Simulation summary

Crystal	Space group	Case	Functional	Calculated band gap [eV]
Hf2Zr3N4	P-3m1	(10-10) surface, 5.6 Å film	HSE06	0.00
Ca₃La₄(101)	I4/mmm	thickness t = 3.7 Å	SOGGA	0.00